Cs2OsO2Br4 (C2/m) by PBEsol => cell volume per atom 32 Å³ per atom